Computed values

We ran a mean-field microkinetic model on RPBE//rev-vdW-DF2 (worse than guessing on published processes) on thermal ALD of Mo on Mo(110) from MoHCp(CO)3, then CH3CH(CH3)OH (doses: 10 Pa for 2 s then 100 Pa for 10 s, with 5 s purges) (remark: this model missed its lab check; the model has no sink for the precursor's carbon, so any that stays limits growth; no growth of Mo, with solid C favoured; that may be false, as this functional puts deposition too far uphill) and found that its net number of Mo atoms deposited per unit area per cycle at 200 °C is 0.00 atoms/nm² and its net number of Mo atoms deposited per unit area per cycle at 400 °C is 0.00 atoms/nm².